Compound & Case & Method & Remark & Result \\
\hline
a-Ga-Zn-O (cation ratio Ga:Zn = 1:1) & O atom (bonded to 1 Ga and 3 Zn; to 1 Ga and 2 Zn without the defect; 3.81 Å from the defect) at an O vacancy with one H 4.0 Å away (charge -1; as H on metal; the missing O was bonded to 2 Ga and 2 Zn; the metals nearest to the vacant site are Ga at 1.3 Å, Zn at 1.8 Å, Zn at 2.1 Å, Zn at 3.2 Å and Zn at 3.4 Å) & r2SCAN & such values missed their lab check; a learned potential made the glass; metals trap two of the electrons & ¹⁷O quadrupole coupling constant (C_Q) 2.13 MHz; EFG asymmetry parameter η 0.62 \\
reaction Ta(NH2)Cp2* + H* → Ta(NH2)(Cp)* + CpH* on N-terminated ε-TaN(10-11) & - & RPBE//rev-vdW-DF2 & only an estimate, as no saddle converged & transition-state energy relative to the separately adsorbed reactants 1.50 eV \\